When zinc blende ZnO with Co on 8.33% of the cation sites (stress-free, one quasi-random Zn44Co4O48 cell) is calculated with HSE06 on r2SCAN+rVV10 geometries (remark: this method missed its lab check; an electronic state is unsure; a structure has almost no gap, so the k-mesh may be too coarse), the theoretical E_gap (counting any defect levels) is 1.9 eV.